Compound	Symmetry	System	Method	Result
TiSi₂	Fddd, orthorhombic	boron atoms randomly occupying silicon lattice sites, 9% of Si sites, equivalent to 6.2 per 100 total lattice sites	DFT (PBEsol)	typical nearest-neighbor distance d(B–B) 3.45 Å; typical distance d(B–Ti) to the closest Ti atom 2.43 Å; typical distance d(B–Si) to the closest Si atom 2.30 Å; typical nearest-neighbor distance d(Ti–Ti) 3.10 Å; typical distance d(Ti–Si) to the closest Si atom 2.50 Å; typical nearest-neighbor distance d(Si–Si) 2.50 Å
WC	P-6m2	randomly placed B atoms on C sites, 2.9 per 100 lattice sites, or 6% of the C sites	DFT (PBEsol)	typical nearest-neighbor distance d(B–B) 5.19 Å; typical distance d(B–C) to the closest C atom 2.83 Å; typical distance d(B–W) to the closest W atom 2.20 Å; typical nearest-neighbor distance d(C–C) 2.83 Å; typical distance d(C–W) to the closest W atom 2.19 Å; typical nearest-neighbor distance d(W–W) 2.83 Å
WSi₂	I4/mmm, tetragonal	boron atoms randomly occupying silicon lattice sites, 18% of Si sites, equivalent to 12.2 per 100 total lattice sites	DFT (PBEsol)	typical nearest-neighbor distance d(B–B) 2.72 Å; typical distance d(B–W) to the closest W atom 2.44 Å; typical distance d(B–Si) to the closest Si atom 2.46 Å; typical nearest-neighbor distance d(W–W) 3.09 Å; typical distance d(W–Si) to the closest Si atom 2.52 Å; typical nearest-neighbor distance d(Si–Si) 2.56 Å